Nb2ReWSe8 (space group Cm)
functional: r2SCAN+D3(BJ)
average volume per atom: 20.9 Å³ per atom

Rh2PdZn3 (space group P4/mmm)
functional: r²SCAN
average volume per atom: 13.5 Å³ per atom